- intermetallic YHfCu₂Sn₂ (P3̄m1): DFT-r2SCAN E_form -0.48 eV per atom
- La8RhSb2 (C2/m): DFT-r2SCAN main component Vzz of the EFG tensor at Rh -3.98 ×10²¹ V/m², quadrupole asymmetry parameter for rhodium 0.29, main component Vzz of the EFG tensor at Sb -3.87 ×10²¹ V/m², quadrupole asymmetry parameter for antimony 0.63, unsigned quadrupole coupling constant (QCC) of Sb 50.8 MHz, position of the highest-frequency peak in the antimony NQR spectrum 14.3 MHz
- Zr6Co16Ge7 (Fm-3m): DFT-r2SCAN number of electrons in occupied 4d states per Zr atom 3.1, EF-referenced center of mass of the occupied Zr 4d partial DOS -2.31 eV, number of electrons in occupied 3d states per Co atom 7.9, EF-referenced center of mass of the occupied Co 3d partial DOS -2.17 eV, number of electrons in occupied 4s states per Ge atom 1.3, EF-referenced center of mass of the occupied Ge 4s partial DOS -10.07 eV
- sodium cobalt selenide Na₂CoSe₂ (Ibam): DFT-r2SCAN bulk-to-shear modulus ratio 2.38, longitudinal wave speed cL 3.58 km s⁻¹, shear sound velocity 1.86 km s⁻¹, average sound speed v_avg 2.08 km s⁻¹, Debye characteristic temperature 218 K, minimum phonon thermal conductivity 0.50 W m⁻¹ K⁻¹